Computed values

| compound | symmetry | system | method | result |
|---|---|---|---|---|
| Pd3Se2 | R32 | - | linear response in r2SCAN | electron-phonon coupling λ 0.25 |
| Ta4Os2C | Fd-3m | - | r2SCAN, at 300 K with vibrations | volume at 300 K with vibrations by r2SCAN 15.29 Å³ per atom |
| Mg2Ti3O8 | P1 | - | PBE0 | formation energy -3.11 eV per atom |
| Sn3W2O9 | C2 | - | r2SCANh | calculated least direct gap 3.13 eV; calculated band gap with spin-orbit coupling 2.85 eV; density 7.16 g/cm³; energy above competing phases 113 meV/atom |
| IrSiSe | #14 | temperature: 300, grain: 20 | Boltzmann equation in r2SCAN | mean lattice thermal conductivity at 300 K by the Boltzmann equation in r2SCAN 24.58 W/(m K); lattice thermal conductivity in its worst direction at 300 K by the Boltzmann equation in r2SCAN 21.55 W/(m K); ratio of the best direction's lattice thermal conductivity to the worst's at 300 K by the Boltzmann equation in r2SCAN 1.27; mean width of the phonons, as a share of their frequency, at 300 K by the Boltzmann equation in r2SCAN 0.40 %; share of the lattice thermal conductivity that is tunnelling between modes at 300 K by the Boltzmann equation in r2SCAN 0.32 %; mean lattice thermal conductivity in r2SCAN at 300 K in grains of 20 nm 4.38 W/(m K) |
| nickel gold oxide (NiAu3O6) | #166 | - | r2SCAN+U | density 7.33 g/cm³; energy above competing phases 47 meV/atom |
| radium hafnium oxide (RaHfO3) | #221 | - | hybrid DFT (HSE06) | calculated least direct gap 5.25 eV; calculated band gap with spin-orbit coupling 5.02 eV; density 10.05 g/cm³; energy above competing phases -52 meV/atom |
| Li4CdP2 | Cc | - | r2SCAN+rVV10 | bulk modulus 51 GPa |
| HgIn2Te3Se | #19 | - | r2SCAN+rVV10 | calculated Kane energy of the transition across the least direct gap 2.11 eV; calculated height of the onset of absorption above the band gap 0.37 eV |
| chromium molybdenum oxide (CrMoO3) | #148 | - | r2SCAN+U | calculated band gap 2.93 eV |
| TlIn4S5Br | #31 | - | r2SCAN+rVV10 | formation energy -0.80 eV per atom |
| tantalum zinc aluminum silicide (Ta2Zn3Al14Si) | #166 | - | DFT (r2SCAN) | shear modulus 41 GPa; Young's modulus 108 GPa |
| sodium vanadium chloride (NaVCl6) | #15 | - | r2SCAN+rVV10 | density 2.56 g/cm³; cohesive energy 3.20 eV/atom |
| GaGe2AsTe6 | #146 | - | r2SCAN+rVV10 | magnetic moment 0.00 μB per atom |
| CuPdO2 | Pmna | - | Meep, on r2SCAN+U with the gap of HSE06 | wire-grid extinction ratio at 365 nm 20.8 dB; wire-grid transmittance at 365 nm 70 % |
| Fe2GeN3 | #36 | double counting: fixed, bands: r2scan, kelvin: 600 | r2SCAN+DMFT at 600 K with a fixed double counting | resistivity's change with a tenth of the assumed scattering rate 4 %; paramagnet's electronic thermal conductivity at 600 K by DMFT 6.2 W/(m K) |
| Ti2PoO6 | Pnma | - | hybrid DFT (HSE06) | calculated least direct gap 4.00 eV; calculated band gap with spin-orbit coupling 3.50 eV; density 6.41 g/cm³; energy above competing phases 16 meV/atom |
| AlSi4C4N | #31 | - | HSE06 with spin-orbit coupling where it matters, over all directions | electron effective mass 0.34 electron masses |
| rubidium bismuth fluoride (RbBiF4) | #40 | - | DD-r2SCANH with spin-orbit coupling | excess of the least direct gap over the band gap by DD-r2SCANH 0.00 eV |
| LiSr4B3P6 | #229 | - | DFT (r2SCAN) | shear modulus 20 GPa; Young's modulus 52 GPa |
| lead titanium vanadium oxide (Pb4Ti3VO12) | #107 | - | DFT (r2SCAN) | bulk modulus 73 GPa |
| vanadium cobalt silicide (VCoSi) | #216 | - | DFT (r2SCAN) | bulk modulus 209 GPa |
| SnSiTe2 | #8 | - | r2SCAN+rVV10 | shear modulus 29 GPa; Young's modulus 68 GPa |
| Bi4WO8Te | #30 | gap: HSE06 | Meep, on r2SCAN with the gap of HSE06 | mask's difference in best focus between two pitches 5.9 nm; contrast of the mask's dense lines 96.6 % |